Compound  Space group  Case  Functional  Atomic volume [Å^3/atom]
Nb3CuAu2Zn6  Cmmm, #65  -3.6% axial strain in the [010] direction  PBEsol  14.9
SrCuAgTe2  I-4m2, #119  -  PBEsol+D3  24.6
RuRhInSn  F-43m, #216  -  SOGGA11  17.2
InSiTe3  P-31m, #162  -  HSE06+D3(BJ)  29.0